## amorphous SiO2 on an amorphous InGaZnO4 substrate (structural model 2), Si atom (bonded to 4 O at 1.60 to 1.80 Å; 3.3 Å from the defect's centre; 1.6 Å into the amorphous SiO2 from the interface) at an O vacancy with added H (charge +3; 0.3 Å into the amorphous InGaZnO4 from the interface) in a stack
HSE06 ΔSCF results
remark: atoms' shifts narrowly missed their lab check; one small model of the interface; includes a wider rearrangement of the stack; atoms move off their sites; the passivant doesn't stay bonded at the defect; the frozen core made Si's shifts 12% too large in test molecules
Si 2p binding energy shift with respect to the same atom without the defect: 1.63 eV

## SiO2/4H-SiC(1-100) stack, Si atom (bonded to 4 O at 1.58 to 1.84 Å; 3.2 Å from the defect's centre; 5.9 Å into the amorphous SiO2 from the other interface) at an O vacancy (charge +2; 4.6 Å into the amorphous SiO2 from the interface) in a stack
r²SCAN ΔSCF on HSE06 geometries results
remark: atoms' shifts narrowly missed their lab check; one small model of the interface; atoms move off their sites; a final state kept from drawing electrons into an empty level; the frozen core made Si's shifts 12% too large in test molecules; not converged with the cell's size
Si 2p binding energy shift with respect to the same atom without the defect: 1.56 eV

## diamond cubic Si (Fd-3m), Au on Si's site next to interstitial Na, charge -2, atom: Si with 3 Si at 2.32 to 2.40 Å, 1 Au at 2.44 Å and 1 Na at 2.76 Å, 2.4 Å from the defect
PBEsol ΔSCF on r²SCAN geometries results
remark: such values missed their lab check; one k-point can split like atoms by about 0.3 eV; the frozen core may make Si's shifts 10 to 20% too large
Si 2p binding energy shift with respect to the pristine bulk: -1.06 eV

## SiO2 on silicon(001) strained 1.5% in biaxial tension, Si atom (bonded to 1 H at 1.60 Å and 3 Si at 2.35 to 2.36 Å; bonded to the added H; 8.5 Å into the Si from the other interface) at interstitial H (charge +1; 8.2 Å into the Si from the interface) in a stack
HSE06 ΔSCF results
remark: atoms' shifts narrowly missed their lab check; one small model of the interface; the frozen core made Si's shifts 12% too large in test molecules
ΔBE(Si 2p) vs. the interior mean of defect-free Si: 1.11 eV

## HfO2/SiO2 bilayer on (001) silicon, Si atom (bonded to 2 O at 1.59 to 1.60 Å, 1 H at 1.65 Å and 1 Si at 2.30 Å; bonded to the added H; 0.2 Å into the Si from the Si/SiO2 interface at the channel's upper face) at interstitial H (charge +1; 0.9 Å into the Si from the Si/SiO2 interface at the channel's upper face) in a stack
HSE06 ΔSCF results
remark: atoms' shifts narrowly missed their lab check; one small model of the interface; the frozen core made Si's shifts 12% too large in test molecules
Si 2p binding energy shift with respect to the same atom without the defect: 1.12 eV

## HfO2 layer on the (001) surface of silicon, Si atom (bonded to 1 N at 1.83 Å and 3 Si at 2.34 to 2.47 Å; bonded to the added N; 1.7 Å into the Si from the interface) at a Si dangling bond (backed by three Si) with N in place of the Si (charge 0; 1.0 Å into the Si from the interface) in a stack
r²SCAN ΔSCF on HSE06 geometries results
remark: atoms' shifts narrowly missed their lab check; one small model of the interface; the frozen core made Si's shifts 12% too large in test molecules
ΔBE(Si 2p) vs. the interior mean of defect-free Si: 0.97 eV

## ZrO2/SiO2 on Si(001), Si atom (bonded to 1 H at 1.58 Å and 3 Si at 2.35 to 2.39 Å; bonded to the added H; 1.9 Å into the Si from the Si/SiO2 interface at the channel's upper face) at interstitial H (charge +1; 0.9 Å into the Si from the Si/SiO2 interface at the channel's upper face) in a stack
HSE06 ΔSCF results
remark: atoms' shifts narrowly missed their lab check; one small model of the interface; the frozen core made Si's shifts 12% too large in test molecules
Si 2p binding energy shift with respect to the same atom without the defect: 1.22 eV

## Si3N4 with an overlayer of SiO2, Si atom (bonded to 3 N at 1.74 to 1.77 Å and 1 Se at 2.19 Å; bonded to the added Se; 6.0 Å into the amorphous Si3N4 from the other interface) at an N dangling bond (backed by two Si) with Se in place of the N (charge 0; 5.6 Å into the amorphous Si3N4 from the interface) in a stack
HSE06 ΔSCF results
remark: atoms' shifts narrowly missed their lab check; one small model of the interface; the frozen core made Si's shifts 12% too large in test molecules
Si 2p BE shift (reference: mean peak position inside the amorphous Si3N4, defect absent): 0.15 eV

## Si4O5N2 layer on the (001) surface of silicon, Si atom (bonded to 2 O at 1.63 Å and 2 Si at 2.32 to 2.36 Å; bonded to the added O; 1.1 Å into the Si from the interface) at a regular Si-Si bond with added O (charge 0; 0.9 Å into the Si from the interface) in a stack
r²SCAN ΔSCF on HSE06 geometries results
remark: atoms' shifts narrowly missed their lab check; one small model of the interface; the frozen core made Si's shifts 12% too large in test molecules
ΔBE(Si 2p) vs. the interior mean of defect-free Si: 1.66 eV

## 4H-SiC (P6_3mc, No. 186), substitutional Se impurity at the C site, 4H polytype, charge +2, on the C site with 4 Si at 1.89 Å, atom: Si with 3 C at 1.83 Å and 1 Se at 2.26 Å, 2.3 Å from the defect
HSE06 ΔSCF on r²SCAN geometries results
remark: such values missed their lab check; the frozen core may make Si's shifts 10 to 20% too large
Si 2p core-level shift relative to the same site in the perfect crystal: 1.38 eV
Si 2p XPS chemical shift vs. the mean of all silicon sites in the defect-free crystal: 1.36 eV